Simulation summary

monoclinic Al1 Ga1 In1 P3 [Cm] by GFN1-xTB (tight binding) => Voigt–Reuss–Hill shear modulus 33.76 GPa, Young's modulus E in the Hill approximation 87.53 GPa, ν_H 0.296, empirically estimated Vickers hardness 5.098 GPa, longitudinal acoustic velocity (polycrystalline average) 5.651 km/s, transverse sound velocity v_t of the polycrystalline aggregate 3.040 km/s